1. m-hafnia, complex of substitutional Lu on the Hf site and substitutional Sn on the Hf site, charge +1, spin 1, about C1 symmetry, nucleus: O with 3 Hf at 2.03 to 2.16 Å, 2.79 Å from the atom with the most spin: DFT-HSE06 principal component of A(¹⁷O) with the smallest absolute value 0.46 MHz, oxygen-17 hyperfine interaction tensor eigenvalue with the middle absolute value 0.62 MHz, principal component of A(¹⁷O) with the largest absolute value -12.2 MHz, core spin-polarisation contribution to A_iso(¹⁷O) 3.55 MHz
2. β-gallium(III) oxide, complex of substitutional Al on the Ga site and substitutional Li on the Ga site, charge +1, spin 3/2, on the Ga site with 4 O at a mean 1.84 Å and the Ga site with 6 O at a mean 2.00 Å, about C1 symmetry, nucleus: O with 2 Ga at 1.90 to 2.01 Å and 1 Li at 1.92 Å, 2.97 Å from the atom with the most spin: DFT-HSE06 (remark: the ground state is unsure) principal component of A(¹⁷O) with the smallest absolute value 21.1 MHz, oxygen-17 hyperfine interaction tensor eigenvalue with the middle absolute value 21.5 MHz, principal component of A(¹⁷O) with the largest absolute value -104 MHz, core spin-polarisation contribution to A_iso(¹⁷O) 35.7 MHz
3. HZO (HfZrO4) (Pc, #7), complex of substitutional Mg on the Hf site and the O vacancy, polar orthorhombic phase, Hf and Zr in alternate (001) planes, charge -1, spin 1/2, on the O site with 2 Hf and 1 Zr at a mean 2.11 Å, about C1 symmetry, nucleus: O with 1 Hf at 2.07 Å and 2 Zr at 2.07 to 2.17 Å, 4.21 Å from the atom with the most spin: DFT-HSE06 principal component of A(¹⁷O) with the smallest absolute value -11.4 MHz, oxygen-17 hyperfine interaction tensor eigenvalue with the middle absolute value -11.5 MHz, principal component of A(¹⁷O) with the largest absolute value -16.9 MHz, core spin-polarisation contribution to A_iso(¹⁷O) 1.19 MHz
4. zircon-type hafnium orthosilicate, substitutional Mn on the Hf site, charge +1, spin 2, about Cs symmetry, nucleus: O with 1 Si at 1.57 Å and 1 Hf at 2.07 Å, 2.74 Å from the atom with the most spin: DFT-HSE06 (remark: the ground state is unsure) principal component of A(¹⁷O) with the smallest absolute value -0.01 MHz, oxygen-17 hyperfine interaction tensor eigenvalue with the middle absolute value -0.28 MHz, principal component of A(¹⁷O) with the largest absolute value -16.6 MHz, core spin-polarisation contribution to A_iso(¹⁷O) 4.40 MHz
5. m-zirconium dioxide, complex of substitutional Cl on the O site and substitutional Ge on the Zr site, charge 0, spin 1/2, on the O site with 3 Zr at a mean 2.09 Å, about C1 symmetry, nucleus: O with 1 Ge at 1.82 Å and 2 Zr at 2.06 to 2.17 Å, 1.82 Å from the atom with the most spin: DFT-HSE06 (remark: this charge is never the stable one) principal component of A(¹⁷O) with the smallest absolute value -24.3 MHz, oxygen-17 hyperfine interaction tensor eigenvalue with the middle absolute value -24.6 MHz, principal component of A(¹⁷O) with the largest absolute value -50.1 MHz, core spin-polarisation contribution to A_iso(¹⁷O) 6.43 MHz
6. wurtzite zinc(II) oxide (P63mc, #186), substitutional Os on the Zn site, charge +3, spin 1/2, about Cs symmetry, nucleus: O with 4 Zn at 1.93 to 1.99 Å, 3.94 Å from the atom with the most spin, mean of 2 alike: DFT-HSE06 principal component of A(¹⁷O) with the smallest absolute value -2.04 MHz, oxygen-17 hyperfine interaction tensor eigenvalue with the middle absolute value -2.13 MHz, principal component of A(¹⁷O) with the largest absolute value -4.70 MHz, core spin-polarisation contribution to A_iso(¹⁷O) 0.53 MHz
7. zircon (ZrSiO4), complex of the O vacancy and interstitial H, charge 0, spin 1/2, about Cs symmetry, nucleus: O with 1 Si at 1.63 Å and 2 Zr at 2.18 to 2.20 Å, 2.18 Å from the atom with the most spin: DFT-HSE06 (remark: this charge is never the stable one) principal component of A(¹⁷O) with the smallest absolute value 6.21 MHz, oxygen-17 hyperfine interaction tensor eigenvalue with the middle absolute value 9.59 MHz, principal component of A(¹⁷O) with the largest absolute value 12.1 MHz, core spin-polarisation contribution to A_iso(¹⁷O) -1.64 MHz
8. alpha-quartz silicon dioxide (P3221, #154), complex of substitutional As on the Si site and substitutional S on the O site, charge 0, spin 1/2, about C1 symmetry, nucleus: O with 2 Si at 1.62 Å, 2.94 Å from the atom with the most spin: DFT-HSE06 principal component of A(¹⁷O) with the smallest absolute value -4.42 MHz, oxygen-17 hyperfine interaction tensor eigenvalue with the middle absolute value -4.43 MHz, principal component of A(¹⁷O) with the largest absolute value -9.15 MHz, core spin-polarisation contribution to A_iso(¹⁷O) 1.04 MHz
9. sapphire (aluminum oxide), complex of substitutional Mg on the Al site and substitutional Si on the Al site, charge +1, spin 1/2, about C1 symmetry, nucleus: O with 4 Al at 1.88 to 2.04 Å, 2.47 Å from the atom with the most spin: DFT-HSE06 principal component of A(¹⁷O) with the smallest absolute value 7.80 MHz, oxygen-17 hyperfine interaction tensor eigenvalue with the middle absolute value 7.90 MHz, principal component of A(¹⁷O) with the largest absolute value -79.8 MHz, core spin-polarisation contribution to A_iso(¹⁷O) 24.4 MHz
10. cubic magnesia (MgO) (Fm-3m, #225), substitutional Hf on the Mg site, charge 0, spin 1, about C2h symmetry, nucleus: O with 5 Mg at 2.03 to 2.18 Å and 1 Hf at 2.21 Å, 2.21 Å from the atom with the most spin, mean of 2 alike: DFT-HSE06 principal component of A(¹⁷O) with the smallest absolute value -5.31 MHz, oxygen-17 hyperfine interaction tensor eigenvalue with the middle absolute value -9.56 MHz, principal component of A(¹⁷O) with the largest absolute value -14.2 MHz, core spin-polarisation contribution to A_iso(¹⁷O) 2.18 MHz
11. rutile germania, complex of substitutional As on the Ge site and substitutional N on the O site, charge +1, spin 1/2, about Cs symmetry, nucleus: O with 1 As at 1.85 Å and 2 Ge at 1.94 Å, 2.43 Å from the atom with the most spin: DFT-HSE06 principal component of A(¹⁷O) with the smallest absolute value 1.96 MHz, oxygen-17 hyperfine interaction tensor eigenvalue with the middle absolute value 5.77 MHz, principal component of A(¹⁷O) with the largest absolute value 7.16 MHz, core spin-polarisation contribution to A_iso(¹⁷O) 0.12 MHz
12. rutile (titania), substitutional Zn on the Ti site, charge -1, spin 1/2, about Cs symmetry, nucleus: O with 3 Ti at 1.93 to 2.00 Å, 2.72 Å from the atom with the most spin, mean of 2 alike: DFT-HSE06 (remark: this charge is never the stable one) principal component of A(¹⁷O) with the smallest absolute value -2.17 MHz, oxygen-17 hyperfine interaction tensor eigenvalue with the middle absolute value -2.42 MHz, principal component of A(¹⁷O) with the largest absolute value -18.5 MHz, core spin-polarisation contribution to A_iso(¹⁷O) 4.42 MHz